Hf2ZrSe4STe, sheet by PBE => electron affinity 4.9 eV